Calculated properties

compound & space group & functional & main Raman peak position [cm⁻¹] & area percentage of the strongest Raman peak & Raman scattering efficiency of the most intense mode [×10⁻⁹ per cm per sr] & differential Raman cross section per unit volume summed over all lines [×10⁻⁹ per cm per sr] & mean ε$_∞$ \\
\hline
rhombohedral Zn$_3$BeS$_4$ & R3m, No. 160 & r2SCAN & 357 & 35 & 58 & 170 & 5.30 \\
Sr3GeO5 & I4cm & r2SCAN & 788 & 45 & 110 & 240 & 3.41 \\
clinopyroxene CaMgGe$_2$O$_6$ & - & r2SCAN & 845 & 34 & 110 & 320 & 3.20 \\
orthorhombic ZnSeO$_3$ & Pnma, No. 62 & r2SCAN & 750 & 54 & 700 & 1300 & 4.17 \\
cubic ZnBe$_3$Te$_4$ & P$\bar{4}$3m, No. 215 & r2SCAN & 420 & 32 & 400 & 1200 & 7.11 \\
triclinic ZnAl$_2$Te$_2$Se$_2$ & P1, No. 1 & r2SCAN+rVV10 and r2SCAN & 123 & 55 & 2400 & 4300 & 6.59 \\
tetragonal BiAlTeCl$_4$ & I$\bar{4}$, No. 82 & r2SCAN+rVV10 and r2SCAN & 62 & 15 & 600 & 4000 & 3.95 \\
tetragonal Ag$_2$ScAlTe$_4$ & I$\bar{4}$, No. 82 & r2SCAN+rVV10 and r2SCAN & 125 & 43 & 2600 & 6000 & 7.71 \\